Simulation summary

F as an interstitial at the interface of TiSi(010) on Si(110), 1.59×10¹⁴ per cm²; r²SCAN (remark: another sort of site lies lower; an idealized interface; this method failed its lab check); shift of the electron barrier (doped less clean) 0.07 eV
molybdenum disilicide (001)/Te$_2$SO$_7$(010) interface; r2SCAN+rVV10 with HSE06 band edges (remark: this method failed a lab check: a barrier's change between two metals on one substrate); electron barrier 0.40 eV; hole barrier 4.42 eV